First-principles data

## lautite (CuAsS) (Pnma), (010) surface, 7.5 Å film
DFT (r2SCAN) results
work function φ: 5.18 eV

## Sn3GeSi8 (Cm)
MACE-MPA-0 (machine-learned potential) results
enthalpy of formation: 0.11 eV per atom

## ordered Al0.5In0.5CuO2 (P-3m1), (11-20)-oriented surface, t_film = 7.8 Å
DFT (r2SCAN) results
EA: 3.94 eV

## ordered Zr0.5Ti0.5Si (P2_1/m)
DFT (PBEsol) results
compression modulus: 152 GPa

## CuPt-ordered InAlP2 (R3m), (11-20) surface, 6.0 Å film
DFT (PBEsol) results
surface energy γ: 0.84 J/m^2

## simple hexagonal tin
DFT (PBEsol) results
DOS within ~0.4 eV of E_F: 0.506 states/eV per atom

## NiPdSi2 (Pmn2_1), (010)-oriented surface, t_film = 10.7 Å
DFT (r2SCAN) results
DOS within ~0.2 eV of E_F: 0.298 states/eV per atom

## nonacobalt octasulfide (Co9S8) (I4/mmm), neutral Co-on-S antisite defect (4-fold site), 34-atom supercell, Co-rich conditions
DFT (PBE) results
E_f: 3.32 eV